First-principles data

[r²SCAN+rVV10] monoclinic LuO2 in C2/m, titanium substitutional on lutetium (Ti_{Lu}), 1 in every 8 substituted: net spin magnetisation per cell = 1 μB, largest on-site spin moment = 0.247 μB